Simulation summary

When an F atom (bonded to 3 Mo of the surface; one of 4 alike) of reacted SF4 (split into S (on Mo) and 4 × F (on Mo)) on bare Mo(110) (coverage 0.89 per nm²) is calculated with r2SCAN ΔSCF on r2SCAN+rVV10 geometries (remark: not checked against measurements; other products may be lower), the ΔE_B(F 1s) + Φ(adsorbate-free surface), relative to the average over 4 F bonded to S in gaseous SF₄ is -4.60 eV, the initial-state part of the F 1s shift (relative to F bonded to S in gaseous SF4, a mean over 4 such atoms, after adding the adsorbate-free surface's work function) is -0.90 eV and the final-state (screening) part of the F 1s shift (relative to F bonded to S in gaseous SF4, a mean over 4 such atoms, after adding the adsorbate-free surface's work function) is -3.70 eV.